Calculated properties

Ruddlesden-Popper Sr$_{2}$TiO$_{4}$ (space group I4/mmm, tetragonal) by hybrid DFT (HSE06) -> calculated min. direct gap 3.72 eV
Cu2 Mg1 S1 Si1 Te3(1 1 -2) slab (space group No. 8) by r2SCAN+rVV10 -> specific surface energy 0.5 J m⁻²
Na3ScF6 (space group P21/c) by HSE06 with independent particles, at 193 nm -> HSE06 birefringence at 193 nm (if below the direct band gap) 0.007, sub-direct-gap refractive index at 193 nm calculated with the HSE06 hybrid functional 1.47
ZnBeO$_{2}$ (space group Pna2$_{1}$, orthorhombic) by BSE on r2SCAN -> O K-edge linear dichroism 1.16 Mb, BSE core-exciton binding energy of the first O K-edge peak -1.4 eV
Tl$_{2}$HgSiSe$_{4}$ (space group I$\bar{4}$2m, tetragonal) by r2SCANh -> magnetization M 0.0 Bohr magnetons per atom
Cr$_{2}$AlB$_{2}$ MAB phase by r2SCAN, for the best-conducting or the mean polarisation (remark: above a zero of ε1 at 0.66 eV that is too damped to count) -> first plasmon energy E$_{p}$ (best-conducting or mean polarisation) 23.27 eV
KNa2GdBr6 (space group R3) by r2SCAN+rVV10 (remark: the magnetic order is undecided) -> maximum local magnetic moment 6.97 μ_B, saturation magnetisation μ_0M_s 0.25 T, min(E$_{non}$-FM) − E$_{FM}$ 0.0 meV per magnetic atom
B20 MnSi by r2SCAN+rVV10, with independent particles -> film k at 248 nm 1.73, film n at 248 nm 2.92
HfNiBi (space group F-43m) by DFT (r2SCAN) -> principal plasma energy ratio ħω_p,mid/ħω_p,max 1, total solar absorptance of a smooth, flat surface 53 %, visible light transmittance of a film 200 nm thick 0.00 %, plasmonic figure of merit −ε′/ε″ at 555 nm 0.00, 555 nm reflectivity 42 %, polarization contrast in reflectance at 555 nm 0 points
Tm$_{6}$RuZn$_{5}$ (space group Cmmm, orthorhombic) by anisotropic Eliashberg theory in r2SCAN -> T$_{c}$ (anisotropic Eliashberg, r2SCAN) 0.2 K
Ag$_{2}$SiP$_{2}$ (space group I$\bar{4}$2d, tetragonal) by DFT (r2SCAN) -> frequency increase Δω of the highest Raman mode on a linear contraction of 1% 21.9 cm^-1
Co$_{3}$Zn$_{5}$ (space group Cmmm, orthorhombic) by r2SCAN+DMFT at 600 K with a fixed double counting, paramagnetic, with an assumed rate for phonons (remark: with mostly assumed scattering) -> ρ(T = 600 K) calculated within DMFT 48 μΩ cm
FeAlSi (space group I4mm), (110) surface by DFT (r2SCAN) -> WF 4.3 eV
SiTeS (space group P2$_{1}$/c, monoclinic), temperature: 600, bands: hse06, doping: 19 by Boltzmann transport at a constant relaxation time (r2SCAN's bands fitted to HSE06's, with spin-orbit coupling) -> thermoelectric power from the band structure alone for 10¹⁹ holes/cm³ at 600 K 560 μV/K, hole inertial (conductivity) effective mass at 600 K for p = 10¹⁹ cm⁻³ 4.77 m_0, N$_{v}$*K* (p-type, 10¹⁹ cm⁻³, 600 K) 0.7, peak thermoelectric power factor (PF) for holes at 600 K with a constant relaxation time of 10 fs 14.3 μW/(cm K²), peak thermoelectric power factor (PF) for holes along the most favourable axis at 600 K with a constant relaxation time of 10 fs 19.4 μW/(cm K²), peak σS² along the most favourable axis relative to σS² along the least favourable axis at equal p-type doping (600 K) 2.1
fluorite-type RaF$_{2}$, (211) facet by DFT (r2SCAN) -> specific surface energy 0.5 J m⁻²
LaAu$_{3}$In$_{4}$ (space group P4/mmm, tetragonal) by r2SCAN+rVV10 -> mean atomic volume 23 Å3/atom